Calculated properties

| crystal | system | functional | remark | result |
|---|---|---|---|---|
| (101)-oriented α-cristobalite SiO₂ with a single-silanol surface concentration of 4.9 × 10¹⁴ cm⁻² | surface O atom (bonded to H and Si, and to Ga of the adsorbate; donating an H bond to O; level with the adsorbate-free surface's top heavy atom) beside intact adsorbed GaEt3, coverage 0.61 × 10¹⁴ cm⁻² | r²SCAN+rVV10 | - | bond length O-H 0.97 Å; bond length O-Si 1.64 Å; bond length O-Ga (to the adsorbate) 2.21 Å; hydrogen-bond length from H to its acceptor (donated to O) 2.19 Å |
| hydroxylated monoclinic HfO2(-111), with 2.3 terminal OH and 2.3 bridging OH per nm² | surface O atom (bonded to H and Hf, and to Mg of the adsorbate; accepting an H bond from O; 0.2 Å above the adsorbate-free surface's top heavy atom) beside intact adsorbed MgCp2, coverage 0.76 per nm² | r²SCAN+rVV10 | partly dissociated, with a bond stretched by over 18% | bond length O-H 0.96 Å; bond length O-Hf 2.12 Å; bond length O-Mg (to the adsorbate) 2.03 Å; hydrogen-bond length from H to its acceptor (accepted from O) 2.10 Å |
| hydroxylated α-Al2O3(0001), with 15.3 bridging OH per nm² | O atom (in F4HMoO; bonded to H and Mo; accepting 2 H bonds from O) of the adsorbed product of the step O-MoF5* + H2O → O-MoF4(OH)* + HF (earlier: MoF6 binds at O-H and loses F as HF), coverage 0.73 per nm² | r²SCAN+rVV10 | the product may have lower forms | bond length O-H 0.97 Å; bond length O-Mo 1.93 Å; shortest hydrogen-bond length from H to its acceptor (accepted from O) 1.93 Å; height above the adsorbate-free surface's top heavy atom 2.4 Å |
| amorphous InGaZnO₄ with 6.9 OH groups/nm² | O atom (in C2H7InNO; bonded to H and In; accepting an H bond from O, donating an H bond to O) of the adsorbed product of the step O-In(NMe2)2* + H2O → O-In(NMe2)(OH)* + HNMe2 (earlier: In(NMe2)3 monomer binds at O-H and loses NMe2 as HNMe2), coverage 0.86 × 10¹⁴ cm⁻² | r²SCAN+rVV10 | one small patch, and a learned potential made the glass; the surface is metastable, as it has a lower form; the product may have lower forms | bond length O-H 0.97 Å; bond length O-In 2.04 Å; hydrogen-bond length from H to its acceptor (accepted from O) 1.69 Å; hydrogen-bond length from H to its acceptor (donated to O) 2.15 Å; height above the adsorbate-free surface's top heavy atom -0.1 Å |